Simulation summary

1. PtAg3 (Pm-3m): DFT-r2SCAN bulk modulus K 137 GPa
2. CaLa4Te4 (I4/m): DFT-r2SCAN bulk modulus K 43 GPa
3. ordered Cs0.5Na0.5Zr3CoP2S2 (R-3m): DFT-r2SCAN bulk modulus K 87 GPa
4. MgPd2Ga (I4/mmm): DFT-r2SCAN bulk modulus K 134 GPa